Calculated properties

| Compound | Space group | Theory | Bulk modulus [GPa] |
|---|---|---|---|
| TaNi2Al3 | #123 | PET-OMat-S (machine-learned potential) | 159 |
| ordered Zn0.5Cd0.5SnSb2 | #82 | WC | 44 |
| Ru2Ni3Al3Si2 | #38 | DFT-PBEsol | 207 |
| Co2Cu2Al | #139 | DFT (LDA) | 207 |
| BaMgSi | #62 | DFT-r2SCAN | 36 |
| Hf2Ta2GaSi | #5 | PET-OMat-S (machine-learned potential) | 158 |
| Zr2TiPt4Si4 | Immm | PET-OMat-S (machine-learned potential) | 179 |
| Ti4C3As | #194 | DFT-PBEsol | 213 |